At the ωB97X-D3(BJ) level, gaseous CF3C≡CH⁻ (doublet, anion of: 3,3,3-trifluoropropyne) (remark: the ion is at best metastable) shows a highest Hirshfeld spin population on one C atom that bears no H of 0.34 and a Hirshfeld spin population per F atom of 0.00. According to ωB97X-D3(BJ), gaseous PhCN⁺ (doublet, cation of: benzonitrile) has a highest Hirshfeld spin population on one C atom that bears no H of 0.27, a lowest net spin Nα − Nβ on one CH group (Hirshfeld partitioning) of 0.04 and a highest Hirshfeld spin density on any one CH group of 0.31.